{"compound": "ordered Hf0.5Ti0.5S3", "system": "sheet", "method": "HSE", "remark": "doubtful", "ionization energy [eV]": 6.08}
{"compound": "rock-salt CsCl", "space_group": "Fm-3m", "system": "(001) surface, 14.2 Å film", "experiment": "CsCl (Pm-3m): ionisation energy 7.71 eV (photoelectric threshold)", "method": "rVV10", "ionization energy [eV]": 5.87}
{"compound": "Li2ZrMoO6", "space_group": "R-3", "system": "(11-20) surface, 5.1 Å film", "method": "vdW-DF2", "ionization energy [eV]": 7.13}
{"compound": "orthorhombic chromium sulfide bromide", "space_group": "Pmmn", "system": "sheet, layer count 1", "method": "LDA", "ionization energy [eV]": 5.88}